DFT results

1. ZrHfSrBaO6 (P4/nmm): r2SCAN+D3(BJ)-ATM energy relative to the F-43m order 0.505 meV/atom
2. ZnLiN (P42/mmc): LDA energy relative to the F-43m order 109.9 meV/atom